Calculated properties

DFT-PBE predicts that SiSn (space group P3m1) (+2% biaxial strain in the (11-20) plane, other dimensions held) has a density of states N(E) averaged over approximately EF ± 0.2 eV of 0.157 states/eV per atom, a total energy per atom referenced to zero strain of 8.196 meV atom⁻¹ and a mean in-plane stress σ∥ (positive = tensile) of 2.248 GPa.

revPBE gives Ba2ZrTiO6 (space group Fm-3m) (started as R3m) (remark: doubtful: it includes the strain energy of another functional's geometry) a relative energy E_rel (reference: Fm-3m structure) of 0.03 meV atom⁻¹.